| Formula | Symmetry | System | Functional | Remark | Result | measured |
|---|---|---|---|---|---|---|
| WMoP2As2 | Cm | +1% biaxial strain in the (100) plane | r²SCAN | - | volume 16 Å³/atom | - |
| Ga2BP3 | Imm2 | +1.5% (001) biaxial strain | RPBE | - | electron effective mass 0.34 m_e | - |
| NiGeSe2 | P4mm | lattice fixed to that of PbGeSe2 | r2SCAN+rVV10 | - | density of states within about 0.2 eV of the Fermi level 0.679 states/eV per atom; mean Fermi velocity 2.743 10⁵ m/s; spin polarisation near the Fermi level -54.18 %; largest spin moment on one atom 1.062 μB | - |
| InGa3TeSe3 | P3m1 | at a pressure of 1.5 GPa | PBE+D3(BJ) | without LO-TO splitting | highest zone-center phonon 297 cm-1 | - |
| Sc2Bi2Te3 | R-3m | - | PBE+D3(BJ) | - | density of states within about 0.2 eV of the Fermi level 1.045 states/eV per atom | - |
| InGaAlN3 | P3m1 | -1.5% (11-20) biaxial strain | PET-OMat-S (machine-learned potential) | - | energy relative to the unstrained cell 6.533 meV/atom; mean in-plane stress, positive in tension -6.778 GPa | - |
| titania (anatase) | - | - | GGA-PBE | - | formation energy -3.0 eV/atom | formation enthalpy = -939.7 kJ/mol (anatase, 298 K) |
| PbHfH6 | R-3m | - | r²SCAN | - | density of states within about 0.2 eV of the Fermi level 0.133 states/eV per atom | - |
| AgCuHgI4 | P222 | +2.4% biaxial strain in the (100) plane | SevenNet-l3i5 (machine-learned potential) | - | volume 39 Å³/atom | - |
| Nb7MoN8 | Pmm2 | - | GGA-PBE | - | formation energy -1.0 eV/atom | - |
| VNCl | Cmmm | at a pressure of 4 GPa | HSE | - | calculated band gap 0.0 eV | - |
| Ba4SrV5O15 | P1 | - | PBE+U | - | calculated gap between filled and empty bands at the mesh's k-points, which can be wider than the band gap (0 if under 0.1 eV) 0.80 eV | - |
| SrHfSb6 | Cm | at a pressure of 1.5 GPa | GGA-PBE | - | density of states within about 0.2 eV of the Fermi level 0.463 states/eV per atom | - |
| ordered In0.8Al0.2P | Cm | uniaxial strain ∥ [010]: -2.25% | GGA-PBEsol | - | hole mass (harmonic mean over directions) 0.176 m_e; energy relative to the unstrained cell 3.748 meV/atom; uniaxial stress, positive in tension -2.189 GPa | - |
| SrY2Ta2O9 | I4/mmm | at a pressure of 4 GPa | HSE | - | calculated smallest direct gap 3.763 eV | - |
| Cu2CoSnS4 | Fmm2 | - | PBE+U | - | largest spin moment on one atom 2.393 μB | - |
| Mn2CoPO7 | Cm | - | PBE+U | - | largest spin moment on one atom 3.880 μB | - |
| moissanite-6H (carborundum) | - | input structure in space group P63mc | GW (G0W0 from PBE) | - | calculated smallest direct gap 4.051 eV | SiC (3C, F-43m): smallest direct gap = 6.0 eV (298 K) |
| Pb8S2Se3Te3 | Pmm2 | +2% uniaxial strain along [001], other dimensions held | GGA-PBE | - | calculated smallest direct gap 0.756 eV | - |
| MgAl2HfO6 | P-3m1 | - | MACE-MPA-0 (machine-learned potential) | - | elastic constant C44 102.9 GPa; Poisson's ratio (Hill average) 0.338; longitudinal speed of sound in a polycrystal 6.790 km/s; transverse speed of sound in a polycrystal 3.360 km/s; elastic Debye temperature 510.2 K | - |
| MgZnHfSnO6 | R3 | -1.2% uniaxial strain along [0001] | PET-MAD-S 1.6 (machine-learned potential) | - | energy relative to the unstrained cell 1.028 meV/atom; uniaxial stress, positive in tension -2.424 GPa | - |
| WMoS3Se | P3m1 | -1.6% (0001) biaxial strain | rev-vdW-DF2 | - | volume 18 Å³/atom | - |
| Mn3Cu3ZnAl5 | P4mm | - | GGA-PBE | doubtful: it includes the strain energy of another functional's geometry | formation energy -0.2 eV/atom | - |
| NaKNiF4 | I4mm | -1.2% (001) biaxial strain | PBE+U | - | largest spin moment on one atom 1.846 μB | - |